Simulation summary

With r²SCAN, we obtain for interstitial S in Zr3Ta2C5 [R-3m] a change in the cell's net magnetic moment due to a single sulfur interstitial of 0.00 Bohr magnetons.
Calculations on Cs2MnCl4F2 [I4/mmm] with r2SCAN+U+rVV10 yield a formation energy from the elements of -2.09 eV per atom.